Q: What does transition-state theory on rev-vdW-DF2//r²SCAN+rVV10 (no better than guessing on published processes) give for the initial uptake of tetrakis(dimethylamido)hafnium after the inhibitor 3-hexyne (100 Pa; a full layer wherever it stays) on bare W(110) versus amorphous TiO2 with 4.1 OH per nm² (precursor at 10 Pa) (remark: this method missed its lab check on sticking probabilities; first steps on ideal surfaces, not a film's selectivity; one patch of a glass that a learned potential made; this approach missed its lab check on selectivity; uptake on TiO2 is rough; uptake on W(110) is rough)?
A: The log10 of the uptake rate on W(110) over that on TiO2 (150 °C) is -23.7, the log10 of the uptake rate on W(110) over that on TiO2 (250 °C) is -21.2 and the log10 of the uptake rate on W(110) over that on TiO2 (350 °C) is -19.5.